Simulation summary

| crystal | space group | case | functional | remark | result |
|---|---|---|---|---|---|
| rhombohedral YOF | R-3m | Na on Y's site | DFT-HSE06 | this charge state isn't settled | shortest Na–F bond length, q = +2 2.14 Å; Na off-site displacement, q = +2 0.59 Å; shortest Na–F bond length, q = +1 2.18 Å; Na off-site displacement, q = +1 0.51 Å; shortest Na–O bond length, q = 0 2.13 Å; Na off-site displacement, q = 0 0.47 Å |
| CaF2 | Fm-3m | interstitial Na | DFT-r2SCAN | - | shortest Na–F bond length, q = +1 2.29 Å |